DFT results

Task: estimate the r2SCAN meta-GGA result for BeZn<sub>3</sub>Se<sub>4</sub> in P-43m, #215.
Answer: lattice contribution to the thermal conductivity at 300 K, maximized over direction (Boltzmann equation, r2SCAN functional) 15.97 W m⁻¹ K⁻¹

Q: What does r2SCAN meta-GGA give for In5As3S3 in Pmm2?
A: The lattice contribution to the thermal conductivity at 300 K, maximized over direction (Boltzmann equation, r2SCAN functional) is 7.42 W m⁻¹ K⁻¹ and the r2SCAN gain in phonon thermal conductivity at 300 K with all elements monoisotopic is 0.21 %.

Q: What does r2SCAN meta-GGA give for cadmium sulfate in Cmcm, #63?
A: The lattice contribution to the thermal conductivity at 300 K, maximized over direction (Boltzmann equation, r2SCAN functional) is 2.73 W m⁻¹ K⁻¹.

Q: What does r2SCAN meta-GGA give for PbAl2O4 in Ama2?
A: The lattice contribution to the thermal conductivity at 300 K, maximized over direction (Boltzmann equation, r2SCAN functional) is 2.92 W m⁻¹ K⁻¹.

Q: What does r2SCAN meta-GGA give for MgB<sub>2</sub>C<sub>2</sub> in Pnnm, #58?
A: The lattice contribution to the thermal conductivity at 300 K, maximized over direction (Boltzmann equation, r2SCAN functional) is 82.05 W m⁻¹ K⁻¹.

Q: What does r2SCAN meta-GGA give for HfNdSbO<sub>6</sub> in P312, #149?
A: The lattice contribution to the thermal conductivity at 300 K, maximized over direction (Boltzmann equation, r2SCAN functional) is 7.65 W m⁻¹ K⁻¹.

Task: estimate the r2SCAN meta-GGA result for Al<sub>2</sub>BeTe<sub>4</sub> in I-4, #82.
Answer: lattice contribution to the thermal conductivity at 300 K, maximized over direction (Boltzmann equation, r2SCAN functional) 9.93 W m⁻¹ K⁻¹

Task: estimate the r2SCAN meta-GGA result for SrAl9ZrO15(BO3) in P63.
Answer: lattice contribution to the thermal conductivity at 300 K, maximized over direction (Boltzmann equation, r2SCAN functional) 9.34 W m⁻¹ K⁻¹

Task: estimate the r2SCAN+rVV10 result for SnPbCa<sub>2</sub>Te<sub>4</sub> in R-3m, #166 (temperature: 300).
Answer: lattice contribution to the thermal conductivity at 300 K, maximized over direction (Boltzmann equation, r2SCAN functional) 1.64 W m⁻¹ K⁻¹, κ<sub>L</sub> (avg., isotopically pure, 300 K, r2SCAN-BTE) 1.62 W m⁻¹ K⁻¹, four-phonon contribution to the total scattering rate of heat-carrying phonons at 300 K (BTE, r2SCAN) 16.0 %, MFP below which phonons contribute 50% of κ<sub>lat</sub> at 300 K (r²SCAN, BTE) 20.3 nm, phononic thermal conductivity κ<sub>ph</sub> parallel to the crystallographic a axis at 300 K from the BTE at the r2SCAN level 1.64 W m⁻¹ K⁻¹ and r2SCAN lattice thermal conductivity κ<sub>L</sub> in the b direction at 300 K from the phonon Boltzmann equation 1.64 W m⁻¹ K⁻¹

Q: What does r2SCAN meta-GGA give for VSnO<sub>4</sub> in I4<sub>1</sub>md, #109 (temperature: 300) (remark: without scattering by spins)?
A: The lattice contribution to the thermal conductivity at 300 K, maximized over direction (Boltzmann equation, r2SCAN functional) is 2.95 W m⁻¹ K⁻¹, the κ<sub>L</sub> (avg., isotopically pure, 300 K, r2SCAN-BTE) is 2.88 W m⁻¹ K⁻¹, the phononic thermal conductivity κ<sub>ph</sub> parallel to the crystallographic a axis at 300 K from the BTE at the r2SCAN level is 2.95 W m⁻¹ K⁻¹, the r2SCAN lattice thermal conductivity κ<sub>L</sub> in the b direction at 300 K from the phonon Boltzmann equation is 2.95 W m⁻¹ K⁻¹ and the phonon thermal conductivity along the c axis at 300 K from r2SCAN Boltzmann transport calculations is 2.72 W m⁻¹ K⁻¹.

Q: What does r2SCAN meta-GGA give for Mg2TiO4 in P4122?
A: The lattice contribution to the thermal conductivity at 300 K, maximized over direction (Boltzmann equation, r2SCAN functional) is 12.71 W m⁻¹ K⁻¹.

Task: estimate the r2SCAN meta-GGA result for lithium niobite (LiNbO<sub>2</sub>).
Answer: lattice contribution to the thermal conductivity at 300 K, maximized over direction (Boltzmann equation, r2SCAN functional) 27.82 W m⁻¹ K⁻¹